DFT results

MgMn2Pt4Sn (space group Cmmm)
functional: PBE
magnetization M: 0.00 μB/atom

ZrVCoAl intermetallic (space group No. 216)
functional: PBE
magnetization M: 0.75 μB/atom